Simulation summary

At the HSE06 level, the (10-11) surface of Pd3S2 [R32] (13.1 Å film) (remark: doubtful: it includes the strain energy of another functional's geometry) shows an E_surf of 0.47 J/m^2.
According to PBEsol, the (11-20) surface of Zr3N2 [R3m] (9.6 Å film) has an E_surf of 2.34 J/m^2.
According to PBEsol, the (0001) surface of C40 TaGe2 [P6422] (11.2 Å film) has an E_surf of 2.03 J/m^2.
According to PBEsol, the (10-10) surface of TaWGe [P-62m] (18.3 Å film) has an E_surf of 2.66 J/m^2.
At the MEAM (force field) level, the (111) surface of L12 VPd3 (4.4 Å film) shows an E_surf of 1.83 J/m^2.
According to HSE06, the (110) surface of MgHgSe2 [I-42d] (10.6 Å film) has an E_surf of 0.31 J/m^2.
According to r2SCAN, the (001) surface of YCoAl2 [Cmcm] (10.5 Å film) has an E_surf of 1.67 J/m^2.
At the HSE06 level, the (110) surface of Ba5Ca [Amm2] (9.1 Å film) (remark: doubtful: it includes the strain energy of another functional's geometry) shows an E_surf of 0.32 J/m^2.